With PBEsol on HSE06 geometries, we obtain for a regular Si-Si bond with added H (charge +1; 1.9 Å into the Si from the interface; nearest its centre are H at 0.3 Å, Si at 1.6 Å and Si at 1.6 Å) in a stack of SiO2 on (001) silicon (model 2) (remark: atoms' shifts narrowly missed their lab check; one small model of the interface) an initial-state Si 2p XPS shift produced by the defect at a single atomic site 4.7 Å from its center of 0.34 eV, an initial-state Si 2p XPS shift produced by the defect at a single atomic site 4.8 Å from its center of 0.34 eV, an initial-state Si 2p XPS shift produced by the defect at a single atomic site 5.1 Å from its center of 0.33 eV and an initial-state O 1s XPS shift produced by the defect at a single atomic site 5.4 Å from its center of 0.34 eV.